DFT results

monoclinic ordered In0.25Al0.25Ga0.5As0.5Sb0.5 (space group No. 6); LDA; E_mix (ref. InGa3As2Sb2 and InAl3As2Sb2, both Pm): 2.819 meV atom⁻¹